First-principles data

PBE+U gives O6Rb2TaV [C2/m] a calculated band gap on the k-point mesh, which may exceed the true gap (0 if below 0.1 eV) of 2.03 eV.

GGA-PBE gives Ga4NiSm [Cmcm] (remark: 4f levels left out) a calculated band gap on the k-point mesh, which may exceed the true gap (0 if below 0.1 eV) of 0.00 eV.

r²SCAN predicts that Cs2AgVO4 [Cmc21] has a calculated band gap on the k-point mesh, which may exceed the true gap (0 if below 0.1 eV) of 3.03 eV.

PBE+U gives schafarzikite-type CoO4Sb2 a calculated band gap on the k-point mesh, which may exceed the true gap (0 if below 0.1 eV) of 2.00 eV.